Computed values

With r²SCAN+rVV10, we obtain for the reaction N-H* + InEt3 → N-InEt2* + C2H6 (first ligand exchange) on β-Si3N4(0001) with respective NH2 and NH surface densities of 6.0 and 6.0 nm⁻² (1.50 nm² surface cell) (remark: this method missed its lab check on barriers) an activation energy Ea measured from the adsorbed state of 1.32 eV, a TS energy relative to isolated reactants of 0.07 eV, a reverse barrier from the adsorbed products of 1.34 eV and an effective barrier with desorption included (largest climb from any state to a later one along the reaction path) of 1.32 eV.